When BaCoO2 (space group I-42d, No. 122) is calculated with r²SCAN+U, the density is 6.08 g/cm³.
We ran r²SCAN+U+rVV10 on Cl5Mn2 (space group P21, No. 4) and found that its density is 2.99 g/cm³ and its energy above competing phases is 25 meV/atom.
When HoRbSe2 (space group R-3m, No. 166) is calculated with r²SCAN+rVV10, the density is 5.68 g/cm³ and the energy above competing phases is -195 meV/atom.
When Br5Pb2Rb (space group I4/mcm, No. 140) is calculated with r2SCAN meta-GGA, the density is 5.59 g/cm³, the energy above competing phases is -13 meV/atom and the cohesive energy is 2.96 eV/atom.